Simulation summary

intermetallic PtCu6 in R-3m, neutral copper monovacancy (V_Cu) (site 1 of 3), 28-atom cell, Cu-rich; PET-OMat-S (machine-learned potential); ΔE_f 0.95 eV
Ni7PdGeSi7 in Pm, neutral silicon monovacancy (V_Si) (site 4 of 7), 32-atom cell, from the pure elements; r²SCAN+rVV10; ΔE_f 1.65 eV
marcasite FeS2 in Pnnm, neutral Fe vacancy, 24-atom cell, Fe-rich; DFT-r2SCAN; ΔE_f 2.88 eV
ordered GaP0.5Sb0.5 in P1, neutral gallium monovacancy (V_Ga) (site 5 of 6), 24-atom cell, from the pure elements; DFT-PBEsol (remark: doubtful); ΔE_f 2.33 eV
Sc2SbS in R3m, neutral scandium monovacancy (V_Sc) (site 2 of 2), 28-atom cell, from the pure elements; LAK (remark: doubtful: it includes the strain energy of another functional's geometry); ΔE_f 1.74 eV
intermetallic Ba2MgAu3Zn4 in P-4m2, neutral interstitial barium (Ba_i), 30-atom cell, from the pure elements; DFT (LDA) (remark: doubtful: it includes the strain energy of another functional's geometry); ΔE_f 1.70 eV
Sc2Bi2Sb2Te9, neutral Te vacancy (site 3 of 9) in a sheet, 30-atom cell, from the pure elements; DFT-PBEsol; ΔE_f 1.82 eV
Ga5InP3As3 in Pmm2, neutral phosphorus monovacancy (V_P) (next to 3 Ga and 1 In), 24-atom cell, from the pure elements; DFT-HSE06 (remark: doubtful: it includes the strain energy of another functional's geometry); ΔE_f 3.25 eV
silicon in C2/m, neutral interstitial oxygen (O_i), 54-atom cell, from the pure elements; AM05 (remark: doubtful: it includes the strain energy of another functional's geometry); ΔE_f -3.08 eV
Y3Ni8Ga in Cm, neutral Y vacancy (next to 3 Ga, 12 Ni and 1 Y), 36-atom cell, from the pure elements; r²SCAN+SOC (remark: doubtful: it includes the strain energy of another functional's geometry); ΔE_f 1.62 eV
barium scandium titanium oxide Ba2ScTiO6 in Fm-3m, neutral interstitial hydrogen (H_i), 30-atom cell, from the pure elements; optPBE-vdW (remark: doubtful: it includes the strain energy of another functional's geometry); ΔE_f -1.27 eV
CuGe2P3 in Cc, neutral phosphorus monovacancy (V_P) (site 1 of 3), 36-atom cell, from the pure elements; DFT-r2SCAN; ΔE_f 1.51 eV
intermetallic Nb5Pt4Cu in P4/mmm, neutral copper monovacancy (V_Cu), 40-atom cell, from the pure elements; DFT-r2SCAN (remark: doubtful); ΔE_f 2.28 eV
intermetallic MoZn3 in Pm-3m, neutral zinc monovacancy (V_Zn), 32-atom cell, Zn-rich; DFT-PBEsol (remark: doubtful); ΔE_f 1.72 eV
strontium nickel silicide SrNi3Si2 in P63/mmc, neutral nickel monovacancy (V_Ni) (7-fold site), 36-atom cell, from the pure elements; DFT-r2SCAN; ΔE_f 1.40 eV
TiCo2Se3 in P21/m, neutral Se vacancy (next to 2 Co and 2 Ti), 24-atom cell, from the pure elements; SevenNet-l3i5 (machine-learned potential) (remark: doubtful: it includes the strain energy of another functional's geometry); ΔE_f 2.58 eV
intermetallic Ag2Zn7 in P-31m, neutral interstitial hydrogen (H_i), 27-atom cell, Zn-rich; BEEF-vdW (remark: doubtful: it includes the strain energy of another functional's geometry); ΔE_f 1.37 eV
yttrium scandium gallium nitride YScGa2N4 in P2/m, neutral scandium monovacancy (V_Sc), 32-atom cell, from the pure elements; DFT-r2SCAN; ΔE_f 8.95 eV
intermetallic Ta3Mo in Fm-3m, neutral tantalum antisite on the molybdenum site (Ta_Mo), 32-atom cell, Ta-rich; DFT-r2SCAN; ΔE_f -0.02 eV
SnSrP2O8 in P-3, neutral interstitial hydrogen (H_i), 36-atom cell, from the pure elements; DFT-r2SCAN; ΔE_f 1.45 eV
SnPb6SSe6 in Cm, neutral selenium monovacancy (V_Se) (site 2 of 6), 42-atom cell, from the pure elements; DFT-PBEsol; ΔE_f 2.15 eV
ordered Mg0.5Cd0.5S0.75Se0.25 in R3m, neutral selenium monovacancy (V_Se), 32-atom cell, from the pure elements; DFT-r2SCAN; ΔE_f 2.92 eV
intermetallic HfTaFe4 in F-43m, neutral hafnium monovacancy (V_Hf), 24-atom cell, from the pure elements; DFT-r2SCAN; ΔE_f 3.76 eV
TiWRh3Co3 in P-4m2, neutral W-on-Rh antisite (next to 4 Co, 4 Rh and 4 Ti), 32-atom cell, from the pure elements; SevenNet-l3i5 (machine-learned potential); ΔE_f 0.85 eV